Calculations on a free-standing (001) film of 3 cation layers cut from rutile (P42/mnm) GeO2 (bare, held to its symmetry) with one-shot HSE06 on r2SCAN+rVV10 orbitals and geometries (remark: not checked against measurements; keeps its phase only while its symmetry is held; the k-mesh can miss a band edge) yield an electron affinity (from the bulk band edge, mean of both faces) of 4.96 eV.
With HSE06 on r2SCAN+rVV10 geometries, we obtain for a free-standing ZrO$_2$ slab (parent phase: monoclinic P21/c, orientation: (-111), cation layers: 2) (with 4 H2O taken up on each face per 44 Å² cell) (remark: not checked against measurements; some molecules are loosely bound and turn easily; sensitive to the arrangement of H; the k-mesh can miss a band edge) an electron affinity (from the bulk band edge, mean of both faces) of 1.01 eV.
With one-shot HSE06 on r2SCAN+rVV10 orbitals and geometries, we obtain for a Pbcn Hf$_{0.5}$Zr$_{0.5}$O$_2$ (010) slab in vacuum (8 cation layers) (indexed on a 4.9 × 5.7 × 5.2 Å cell, Hf and Zr in alternate planes, bare) (remark: not checked against measurements; the k-mesh can miss a band edge) an electron affinity (from the bulk band edge, face with the higher vacuum level) of 2.43 eV and an electron affinity (from the bulk band edge, face with the lower vacuum level) of 1.95 eV.
Calculations on a freestanding HfO$_2$ membrane with (010) faces and 6 cation layers, derived from the polar oIII polymorph (Pca2_1) (polar axis c, with 1 HF taken up on each face per 26 Å² cell) with HSE06 on r2SCAN+rVV10 geometries (remark: not checked against measurements; sensitive to the arrangement of H; the k-mesh can miss a band edge) yield an electron affinity (from the bulk band edge, mean of both faces) of 2.92 eV.